Calculated properties

r²SCAN+rVV10 run on Fm-3m Be2C(111) covered by P6_3/mmc Cd(0001) (remark: this method failed a lab check: work of separation) finished: interfacial work of separation = 0.814 J/m²
r²SCAN+rVV10 with HSE06 band edges run on Fd-3m MgCu2(100) on P42/mnm SnO2(100) (remark: this method failed a lab check: a barrier's change between two metals on one substrate) finished: n-type barrier height = -0.387 eV, p-type barrier height = 3.24 eV